First-principles data

| compound | symmetry | functional | hole mass (harmonic mean over directions) [m_e] |
|---|---|---|---|
| SnTi2Pb3O9 | Cm, monoclinic | mBJ | 0.789 |